Simulation summary

According to r2SCAN, GaAu6Ge in P-1, No. 2 has a number of electrons in occupied 5d states per Au atom of 9.7, a centroid of the occupied Au 5d PDOS (EF = 0) of -4.54 eV, a number of electrons in occupied 4s states per Ga atom of 1.4, a centroid of the occupied Ga 4s PDOS (EF = 0) of -6.42 eV, a number of electrons in occupied 4p states per Ga atom of 2.3 and a centroid of the occupied Ga 4p PDOS (EF = 0) of -4.37 eV.
According to r2SCAN, MnCuTeS in R3m, No. 160 has a number of electrons in occupied 5p states per Te atom of 4.6, a centroid of the occupied Te 5p PDOS (EF = 0) of -2.74 eV, a number of electrons in occupied 3p states per S atom of 5.1 and a centroid of the occupied S 3p PDOS (EF = 0) of -3.61 eV.
At the r2SCAN level, CoHf2As in P21/m, No. 11 shows a number of electrons in occupied 5d states per Hf atom of 3.1, a centroid of the occupied Hf 5d PDOS (EF = 0) of -2.37 eV, a number of electrons in occupied 3d states per Co atom of 7.8, a centroid of the occupied Co 3d PDOS (EF = 0) of -1.99 eV, a number of electrons in occupied 4s states per As atom of 1.5 and a centroid of the occupied As 4s PDOS (EF = 0) of -12.27 eV.
At the r²SCAN+U level, BaLa2CuO5 in I4cm shows a number of electrons in occupied 5p states per Ba atom of 5.9, a normalized first moment of the occupied Ba 5p projected density of states about the VBM of -11.46 eV, a number of electrons in occupied 5d states per La atom of 1.2, a normalized first moment of the occupied La 5d projected density of states about the VBM of -2.53 eV, a number of electrons in occupied 4f states per La atom of 0.2 and a normalized first moment of the occupied La 4f projected density of states about the VBM of -1.64 eV.
According to r2SCAN, Ba6Re2ON6 in R-3 has a number of electrons in occupied 2p states per N atom of 4.3 and a centroid of the occupied N 2p PDOS (EF = 0) of -4.41 eV.
According to r2SCAN, Al2TaTi3C2 in P3m1, No. 156 has a number of electrons in occupied 3d states per Ti atom of 2.8, a centroid of the occupied Ti 3d PDOS (EF = 0) of -2.24 eV, a number of electrons in occupied 5d states per Ta atom of 3.9, a centroid of the occupied Ta 5d PDOS (EF = 0) of -3.03 eV, a number of electrons in occupied 3p states per Al atom of 2.3 and a centroid of the occupied Al 3p PDOS (EF = 0) of -2.68 eV.
According to r²SCAN+rVV10, RuTlCl6 in C2/c, No. 15 has a number of electrons in occupied 6s states per Tl atom of 1.8, a normalized first moment of the occupied Tl 6s projected density of states about the VBM of -3.25 eV, a number of electrons in occupied 6p states per Tl atom of 0.9, a number of electrons in occupied 4d states per Ru atom of 6.1, a normalized first moment of the occupied Ru 4d projected density of states about the VBM of -4.05 eV and a number of electrons in occupied 3p states per Cl atom of 5.3.
According to r2SCAN, GaPdSc2 in Fm-3m, No. 225 has a number of electrons in occupied 4p states per Ga atom of 2.8 and a centroid of the occupied Ga 4p PDOS (EF = 0) of -2.32 eV.